Calculated properties

HISS predicts that a (010)-oriented Mg3ZnO4 surface [Cm] (slab thickness = 6.6 Å) has a calculated band gap of 4.95 eV.
r2SCAN+D4 gives Ba2SiO2S2 [P2_1/m] a calculated band gap of 3.60 eV.
HISS gives the (11-20) surface of Sc2C [R-3m] (13.2 Å film) a calculated band gap of 0.00 eV.
HSE gives the (110) surface of In2TeS [Pmn21] (9.4 Å film) (remark: doubtful) a calculated band gap of 1.34 eV.
vdW-DF3-opt1 gives a (11-20)-oriented BaBePH surface [P3m1] (slab thickness = 13.9 Å) a calculated band gap of 1.40 eV.
HSE predicts that Pb2Sn4CdHgTe8 [Fmmm] has a calculated band gap of 0.00 eV.
HISS predicts that the (010) surface of Sc2ZrCoCu2Al3 [Amm2] (5.7 Å film) has a calculated band gap of 0.00 eV.
HISS predicts that ScSbSe [P4/nmm] has a calculated band gap of 0.00 eV.
HSE predicts that Hf5SnSb2 [I4/mcm] has a calculated band gap of 0.00 eV.
HSE06+D3 gives TiSe3 [P21/m] a calculated band gap of 0.63 eV.
HSE gives ThCr2Si2-type NdCo2P2 a calculated band gap of 0.00 eV.
HSE gives the (001) surface of TaW3Mo8 [Immm] (4.7 Å film) a calculated band gap of 0.00 eV.
HISS predicts that Sc2ZrGa2 [P4/mbm] has a calculated band gap of 0.00 eV.
r²SCAN gives a (100)-oriented Hf2Al surface [I4/mcm] (slab thickness = 6.8 Å) a calculated band gap of 0.00 eV.
r2SCAN+SOC gives Ta3Al [Cmcm] a calculated band gap of 0.00 eV. When Ta3Al (phase not stated) is measured, the band gap is 0 eV (metallic, no gap).
HSE predicts that a (110)-oriented Pb3S2I2 surface [C2/m] (slab thickness = 12.3 Å) has a calculated band gap of 2.50 eV.